nitrogen adatom on NH-precovered molybdenum (110) (12.5 × 10¹⁴ NH per cm²), 1.12 nm² cell; RPBE//rev-vdW-DF2 (remark: the same calculation in rev-vdW-DF2 missed its lab check on clean surfaces); energy of formation from NH3(g) and H2(g) 0.25 eV; ΔE_ads relative to the clean surface (positive = weaker adsorption) 0.83 eV
B adatom on Ru(10-11); rev-vdW-DF2 (remark: this method missed its lab check); energy of formation from BH3(g) and H2(g) -2.23 eV
F occupying the oxygen site in a-InGaZnO4, at an O site originally bonded to Ga at 1.90 Å, Zn at 2.13 Å, In at 2.18 Å, In at 2.25 Å, Fermi level at the conduction band minimum, against ½F2 and ½O2; r²SCAN (remark: a learned potential made the glass; not checked against measurements; one site in one model; in a larger cell the conduction band may take its electrons); E_form, charge state -1 0.51 eV
SiF3 adsorbed on Rh(111); RPBE//rev-vdW-DF2 (remark: the same calculation in rev-vdW-DF2 missed its lab check); reaction energy to form it from the gases HF, SiH4 and H2 -4.07 eV
oxygen adatom on CH-precovered iridium (111) (5.8 × 10¹⁴ CH per cm²), 1.03 nm² cell; r2SCAN+rVV10//rev-vdW-DF2 (remark: the same calculation in rev-vdW-DF2 missed its lab check on clean surfaces); energy of formation from H2O(g) and H2(g) 0.94 eV; ΔE_ads relative to the clean surface (positive = weaker adsorption) 0.51 eV